- reaction Ir(MeCp)(cod)* → Ir(cyclo[CCH2CH2CHCHCH2CH2CH])(MeCp)* + H* on Ir(111) precovered with 3.7 N per nm², 1.61 nm² cell, cod: 1,5-cyclooctadiene: rev-vdW-DF2 (remark: this method missed its lab check on clean surfaces' barriers) activation barrier from the adsorbed reactant 0.67 eV
- W(CO)6 on the fluorinated anatase TiO2(101) surface, terminal F 5.2 nm⁻², bridging F 5.2 nm⁻², 0.86 intact molecules per nm²: rev-vdW-DF2//r2SCAN+rVV10 (remark: not checked against measurements; the gap nearly closes, so it's sensitive to the cell and method) adsorption energy (negative if bound) -0.36 eV